{"compound": "NH3(ads) → NH2(ads) + H(ads) on Mo(321) at a C6H6 precoverage of 1.2 nm⁻²", "system": "1.67 nm² of surface per periodic cell", "method": "rev-vdW-DF2", "remark": "not checked against measurements", "reaction energy for separately adsorbed reactants and products [eV]": -1.41}
{"compound": "Si3N4 with an overlayer of SiO2", "system": "N atom (bonded to 3 Si at 1.66 to 1.93 Å; 3.6 Å from the defect's centre; 4.0 Å into the amorphous Si3N4 from the other interface) at a Si dangling bond (backed by three N) with Sb in place of the Si (charge -2; 6.5 Å into the amorphous Si3N4 from the interface) in a stack", "method": "PBEsol ΔSCF on HSE06 geometries", "remark": "atoms' shifts narrowly missed their lab check; one small model of the interface; the defect has rebonded away from its first site", "EB − ⟨EB⟩ for N 1s (average taken inside the amorphous Si3N4 without the defect) [eV]": -2.25, "N 1s initial-state shift with respect to the average binding energy in the interior of the amorphous Si3N4 without the defect [eV]": -2.13, "total minus initial-state N 1s BE shift, both measured from the mean line inside the amorphous Si3N4 with the defect absent [eV]": -0.12}
{"compound": "monoclinic (P21/c) Hf0.5Zr0.5O2 with Sr on 3.12% of the cation sites and W on 3.12% of the cation sites", "system": "stress-free, one quasi-random Hf15Zr15SrWO64 cell", "method": "r2SCAN", "mean static k value at fixed strain": 19.8, "lowest principal static dielectric constant at constant strain": 16.1, "intermediate principal static dielectric constant at constant strain": 20.8, "largest eigenvalue of the static dielectric tensor at fixed strain": 22.6}
{"compound": "clean (111) surface of copper", "system": "C atom (bonded to 3 H and C; one of 6 alike) of intact adsorbed SiH2(NHtBu)2, at a coverage of 0.67/nm²", "method": "r2SCAN on r2SCAN+rVV10 geometries", "ground-state QTAIM charge of C [e]": 0.04, "initial-state ΔBE(C 1s) range across like atoms (max − min) [eV]": 0.38}
{"compound": "cubic Au (gold)", "space_group": "Fm-3m", "system": "substitutional Zr solute on the Au site at a coherent (111) twin boundary", "method": "r2SCAN (VASP)", "V_rel (far from the fault) [Å^3]": 3.6}
{"compound": "H-terminated Ge(111) (one H per surface Ge atom)", "system": "ordered monolayer of the alkene C14H28 (Ge-H* + R-CH=CH2 → Ge-CH2CH2R*, R = dodecyl), coverage 4.81 molecules nm⁻², 2 per surface cell", "method": "rev-vdW-DF2", "count of tail torsion angles in the gauche state [per cell]": 0, "mean number of surface anchoring bonds [per molecule]": 1, "average C–Ge bond length (molecule–surface) [angstrom]": 2.01}
{"compound": "neutral Si–O bond hydrolysis in SiF3–OSi(OH)3 (SiO2 cluster model) in water", "system": "1 further explicit water, in pure water, associative path", "method": "r2SCAN-D4/SMD//B3LYP-D4", "remark": "this method missed its lab check; the vibrations don't confirm a saddle", "Gibbs free energy change at 25 °C from the isolated reactants to the third transition state (transfer of hydrogen) [kJ/mol]": 41.3}
{"compound": "a-SiO2 surface at a coverage of 4.1 OH/nm²", "system": "band of the twist of CH2 bonded to C and N (mixed with the twist of CH2 bonded to two C; rock of CH2 bonded to C and N; the lower in wavenumber of 2 such; one mode per cell) at the reacting site after the step O-H* + SiMe3(NC4H8) → O-SiMe2(NC4H8)* + CH4, cell covering 1.5 square nanometres", "method": "r2SCAN+rVV10", "remark": "such values missed their lab check in r2SCAN+rVV10; one small patch, and a learned potential made the glass; the product may have lower forms", "harmonic vibrational frequency [1/cm]": 1201}
{"compound": "anatase titanium(IV) oxide", "space_group": "I41/amd", "system": "Cr_Ti defect, charge 0, spin 1, about C2v symmetry, nucleus: Cr with 6 O at 1.77 to 2.06 Å, part of the defect and with the most spin", "method": "r2SCAN on HSE06 geometries", "remark": "transition-metal guests' couplings missed their lab check; the orbital term is left out, and may be large; in a test radical the isotropic part was over 25% off the all-electron value", "axial part (A∥ − A_iso)/2 of the ⁵³Cr hyperfine tensor [MHz]": -12.0}
{"compound": "CH3CH2OH(a) → CH3CHOH(a) + H(a) on the Rh(111) surface with a preadsorbed fluorine density of 9.9 atoms/nm²", "system": "1.01 nm² of surface per periodic cell", "method": "RPBE//rev-vdW-DF2", "remark": "not checked against measurements; includes a transfer of charge that depends on the cell, and is probably overstated", "reaction energy for separately adsorbed reactants and products [eV]": -0.56}
{"compound": "amorphous In-Ga-Zn oxide (In:Ga:Zn = 2:3:1)", "system": "O atom (bonded to 1 In and 2 Ga; 3.25 Å from the defect) at an O vacancy holding one H (charge -1; as H on metal; the missing O was bonded to 2 In and 2 Ga; nearest metals Ga at 1.8 Å, In at 2.4 Å, Ga at 2.5 Å, In at 3.1 Å and In at 3.3 Å)", "method": "HSE06 on r2SCAN geometries", "remark": "such values missed their lab check; a learned potential made the glass; it may ionize in a larger cell; metals trap two of the electrons, and in HSE06 such forms are almost never as stable as charge +1", "C_Q (e²qQ/h) of ¹⁷O [MHz]": 5.96}
{"compound": "trigonal Ni2Al3", "space_group": "P-3m1", "system": "Cd_Ni defect, chemical potentials bounded by the elemental phases or spontaneous vacancy formation, competing compounds not considered", "method": "optB86b-vdW on r2SCAN geometries", "remark": "not checked against measurements", "dissolution energy of Cd from bulk Cd (Ni-rich) [eV]": 2.55, "dissolution energy of Cd from bulk Cd (Al-rich) [eV]": 1.01}
{"compound": "aqueous cleavage of the Si-O bond of Si(C6H5)(OH)2-OSiH3 (a cluster model of a low-k film or a silane's monolayer) by acid hydrolysis with H3O⁺", "system": "3 added explicit waters, c(etchant) = 1 mol/L, along the associative path", "method": "PBE0-D3(BJ)/SMD//B3LYP-D4", "remark": "this method missed its lab check; probably too high, as the hydronium must stay beside the bond", "free energy of activation ΔG_act (25 °C, max. rise from reactants or any prior minimum) [kJ/mol]": 80.4, "log10(k_Eyring/s⁻¹) per bond at 25 °C with 1 mol/L etchant": -1.3}
{"compound": "BN", "space_group": "F-43m", "system": "vacancy of B, net spin 2 μB at charge -1 and 1 μB at charge -2", "method": "r2SCAN", "remark": "such values missed their lab check", "emission linewidth at 0 K for hole capture by the -2 charge state [eV]": 0.47}
{"compound": "CH3C(CH2)OH* → CH3C(CH)OH* + H* on Pt(111)", "method": "rev-vdW-DF2", "remark": "this method missed its lab check", "Ea from the adsorbed reactant [eV]": 0.67, "transition-state energy referenced to the vapour-phase reactant [eV]": -0.84}
{"compound": "C on Si's site near the interface of SiO2 on the polar faces of 4H-SiC", "system": "2.3 Å into the amorphous SiO2 from interface 2, the C face, (000-1), of 4H-SiC against SiO2, at a site bonded to 4 O, Fermi level at the VBM of 4H-SiC, against graphite and Si", "method": "HISS", "remark": "one site in one model; includes a wider rearrangement of the stack; involves a charge that breaks a bond of the interface's own; not converged with the cell's size; not checked against measurements", "ΔEf, charge state -1 [eV]": 10.96, "ΔEf, charge state -2 [eV]": 13.90}